First-principles data

We ran MACE-MPA-0+D3(BJ) (machine-learned potential) on ScInTe3 (Cmc21, No. 36) and found that its bulk modulus is 24 GPa.